Calculated properties

G0W0@ωB97X-D3(BJ)//ωB97X-D3(BJ) run on gaseous Ga(CF3), name: (trifluoromethyl)gallium finished: binding energy of occupied level 1, counted from the highest, with levels of like energy grouped = 9.2 eV
transition-state theory on HSE06-D3(BJ)//r2SCAN+rVV10 with a CCSD(T) cluster correction run on (101)-oriented α-cristobalite SiO₂ with 4.9 single surface silanol groups per square nanometer, etch step (*O)3SiBr + HCl(g) → (*O)2SiBrCl + *OH (HCl breaking the Si-O back bond), periodic slab with a lateral area of 1.63 nm² (remark: r2SCAN+rVV10 missed its lab check on barriers) finished: log base 10 of the per-second reaction rate constant of the adsorbed species at 25 °C = -23.4, log base 10 of the per-second reaction rate constant of the adsorbed species at 250 °C = -8.2, log base 10 of the per-second reaction rate constant of the adsorbed species at 600 °C = -0.2
rev-vdW-DF2 run on N₂H₄* dissociation to NH₂NH* + H* on NH/Mo(321) with 12.6 NH species/nm², simulation cell of 1.11 nm² in the surface plane (remark: this method missed its lab check on clean surfaces' barriers) finished: intrinsic activation energy of the surface step, from the adsorbed reactant = 0.64 eV, Ea,rev (from separately adsorbed products) = 1.82 eV, TS energy shift, covered minus clean surface, gas-referenced = 0.80 eV
HISS run on 3C-silicon carbide [F4̄3m, #216], Sc atom occupying a Si lattice site, spin magnetic moments of 1 and 0 μB in charge states 0 and -1, respectively (remark: such values missed their lab check) finished: vertical emission energy for radiative capture of an electron by the defect in charge state 0 = 1.38 eV, vertical photoionisation energy for electron release from charge state -1 = 2.47 eV, vertical luminescence energy for valence-band hole capture, initial defect charge -1 = 0.28 eV, vertical valence-band-to-defect transition energy, initial charge 0 = 1.38 eV
LAK on r2SCAN geometries run on non-crystalline Ga-Zn oxide of metal composition Ga:Zn = 1:1, Zn atom (bonded to 4 O; 3.90 Å from the defect) at an O vacancy holding one H (charge +1; as H on metal; the missing O was bonded to 2 Ga and 1 Zn; nearest metals Ga at 1.5 Å, Ga at 2.1 Å, Zn at 2.3 Å, Ga at 3.3 Å and Ga at 3.4 Å) (remark: such values missed their lab check; a learned potential made the glass) finished: ⁶⁷Zn quadrupole coupling constant (C_Q) = -22.4 MHz
r2SCAN on r2SCAN+rVV10 geometries run on bare GaN(10-10), Cl atom (in Cl4Si2; bonded to Si, and to Ga of the surface; one of 2 alike) of reacted Si2Cl6 (split into Cl4Si2 (on Ga and N) and 2 × Cl (on Ga)), coverage 1.01 per nm² (remark: other products may be lower) finished: Bader charge on Cl in the ground state = -0.70 e, Bader charge on core-ionised Cl, counting the hole's positive charge = -0.03 e, change in adsorbate Bader electron population from the ground state to the core-hole state (overestimates electron transfer) = 0.24, highest minus lowest initial-state Cl 2p3/2 core-level shift (CLS) among like atoms = 0.10 eV
r2SCAN + transition-state theory with a kT/h prefactor run on an O vacancy near the interface of Al2O3 on cation-terminated In0.5Ga0.5As(001), 0.0 Å into the amorphous Al2O3 from interface 2, the lower cation-terminated (001) face of In0.5Ga0.5As against Al2O3, total charge +1, reaction: H in the O vacancy → the vacancy + H on a nearby anion (remark: one path at one site in one model; the products have a lower arrangement; not checked against measurements) finished: log10(k_rev/s⁻¹) with zero-point energy correction at 125 °C = 7.0, log10(k_rev/s⁻¹) with zero-point energy correction at 400 °C = 9.6
r2SCAN+rVV10 run on ZnO (wurtzite), Ti content 4.17% of cation sites, compensating cation vacancies 4.17% of cation sites, zero stress, single Zn₄₄Ti₂O₄₈ SQS, lowest-energy unconstrained switching path found, 48 f.u. reversed finished: transition-state volume per cation = 23.91 Å3, saddle-point c/a ratio = 1.598, theoretical energy band gap (at the transition state) = 1.37 eV